DFT results

r2SCAN gives trigonal CaLa₂In₃ (P3̄m1, No. 164) a total magnetic moment per atom of 0.00 Bohr magnetons per atom.
r²SCAN+rVV10 predicts that Ho2Cu4As5 (I4/mmm) (remark: 4f moments left out) has a total magnetic moment per atom of 0.00 Bohr magnetons per atom.
r²SCANh gives rhombohedral Sr₃Nb₂O₈ (R3̄m, No. 166) a total magnetic moment per atom of 0.00 Bohr magnetons per atom.
r²SCAN+rVV10 gives trigonal Li₂TiCl₆ (P3̄1m, No. 162) a total magnetic moment per atom of 0.00 Bohr magnetons per atom.
r²SCAN+rVV10 predicts that cubic perovskite BaNbO3 (Pm-3m) has a total magnetic moment per atom of 0.00 Bohr magnetons per atom.
r²SCAN+rVV10 predicts that olivine-type LiMgPO₄ has a total magnetic moment per atom of 0.00 Bohr magnetons per atom.
r²SCAN+rVV10 predicts that monoclinic P₂Se₅ (P2₁/c, No. 14) has a total magnetic moment per atom of 0.00 Bohr magnetons per atom.
r2SCAN gives rhombohedral ordered YMg₁.₅Zn₁.₅ (R3m, No. 160) a total magnetic moment per atom of 0.00 Bohr magnetons per atom.
r²SCAN+rVV10 gives tetragonal ordered HgTe₀.₅Se₀.₅ (P4̄m2, No. 115) a total magnetic moment per atom of 0.00 Bohr magnetons per atom.
r2SCAN predicts that tetragonal MnRhAl₂ (I4/mmm, No. 139) has a total magnetic moment per atom of 0.00 Bohr magnetons per atom.
r2SCAN predicts that monoclinic Rb₂DyP₅O₁₅ (Cc, No. 9) (remark: 4f moments left out) has a total magnetic moment per atom of 0.00 Bohr magnetons per atom.
r2SCAN gives huntite (CaMg₃(CO₃)₄) a total magnetic moment per atom of 0.00 Bohr magnetons per atom.